rhombohedral graphite (carbon) (space group R-3m, #166), two-dimensional (2D) nanosheet, 5 monolayers
functional: rev-vdW-DF2
lowest optical phonon at the zone centre (negative if imaginary): 16.49 cm⁻¹

Y4O4BrCl3 (space group I4mm, #107)
functional: GGA-PBEsol
remark: doubtful: it includes the strain energy of another functional's geometry
energy of formation: -3.15 eV/atom

BiSbTe3 (space group R3m, #160), two-dimensional (2D) nanosheet, 2 monolayers
functional: PBE+D3
remark: doubtful
electron affinity: 4.46 eV

HfZrPt2Ge2 (space group P-4m2, #115)
functional: PET-OMat-S (machine-learned potential)
volume: 19.8 Å³/atom

2H-GaCuO2 (10-10) surface (space group P63/mmc, #194), 5.2 Å thick film
functional: GGA-PBE
electron affinity: 4.44 eV

ZrSn3S8 (space group R-3m, #166)
functional: MACE-MPA-0 (machine-learned potential)
shear modulus (Hill average): 22.48 GPa
Young's modulus (Hill average): 56.06 GPa
elastic constant C11: 72.94 GPa
elastic constant C12: 22.81 GPa
elastic constant C13: 16.15 GPa
elastic constant C33: 76.41 GPa

Al3InO6 (space group Pc, #7)
functional: GGA-PBEsol
volume: 9.2 Å³/atom

MnFe2Pd3Ni6 (space group Pm, #6), neutral nickel-site vacancy (next to 2 Fe, 2 Mn, 4 Ni and 4 Pd), 24-atom cell, μi = μi(pure element)
functional: GGA-PBEsol
defect formation energy: 1.60 eV

CsRbCd8As6 (space group P2/m, #10)
functional: r2SCAN+D3(BJ)
density of states within about 0.4 eV of the Fermi level: 0.043 states/eV per atom

Cu2ClBr (010) surface (space group Pmc21, #26), 6.6 Å thick film
functional: GGA-PBE
remark: doubtful: it includes the strain energy of another functional's geometry
surface energy: -0.03 J/m2

HfWO4 (space group Cmmm), (100) surface, 6.8 Å film
functional: r²SCAN
remark: doubtful: it includes the strain energy of another functional's geometry
surface energy: 0.82 J/m2

GeSiO4 (space group C2221), (110) surface, 15.0 Å film
functional: GGA-PBEsol
surface energy: 0.96 J/m2